| Crystal | Space group | Case | Theory | Magnetic moment [μ_B/atom] |
|---|---|---|---|---|
| Ba3 Cl2 O5 Tb2 | I4/mmm, #139 | -1.2% (110) biaxial strain | DFT (PBEsol) | 1.00 |